DFT results

## ScNi₄As₂(211) [P4₂/mnm], spin polarisation off
DFT (r2SCAN) results
surface energy: 1.47 J/m²

## Ca₄MgTe₅(01-12) [R-3m]
r²SCAN+rVV10 results
surface energy: 0.62 J/m²

## TiW₂MnFe₅Al₃(114) [I-4m2], spin polarisation off
DFT (r2SCAN) results
surface energy: 3.48 J/m²

## In₂TeSe₂(0001) [R3m]
DFT (r2SCAN) results
surface energy: 0.06 J/m²

## Hf5Sn3 [P63/mcm], (11-22) surface
DFT (r2SCAN) results
surface energy: 1.58 J/m²

## Bi₈In₃IrTa₃SbO₂₈(010) [P1]
DFT (r2SCAN) results
surface energy: 0.83 J/m²

## HfNiAl(101) [Imma], spin polarisation off
DFT (r2SCAN) results
surface energy: 2.02 J/m²

## RbNaGe₂O₅(201) [Pna2₁]
DFT (r2SCAN) results
surface energy: 0.50 J/m²

## NbPtAl(331) [F-43m]
DFT (r2SCAN) results
remark: may be polar
surface energy: 2.32 J/m²

## LiRhSiO₄(121) [Pnma]
DFT (r2SCAN) results
surface energy: 1.49 J/m²

## Sc₄SnSe₃(001) [P4/nmm]
r²SCAN+rVV10 results
surface energy: 0.64 J/m²

## BiGeSe₂I(201) [C2/m]
r²SCAN+D4 results
surface energy: 0.23 J/m²

## IrOsSbTeS₂(100) [P2₁]
r²SCAN+rVV10 results
surface energy: 1.46 J/m²

## Zr₃Al(30-31) [P6₃/mmc]
DFT (r2SCAN) results
surface energy: 1.83 J/m²

## pyrite-type SnO2 [Pa-3], (201) surface
DFT (r2SCAN) results
surface energy: 1.49 J/m²

## Ti₂B(331) [Fm-3m]
DFT (r2SCAN) results
surface energy: 2.29 J/m²